* aluminium nitride (#186), ordered alloy with Cd on 1 of 8 Al sites, WZ structure, P3m1 Al₇CdN₈ cell, charge state q = 0: GGA-PBEsol mean a-axis lattice parameter in terms of the host cell 3.162 Å, average lattice constant ⟨c⟩ in terms of the host cell 5.106 Å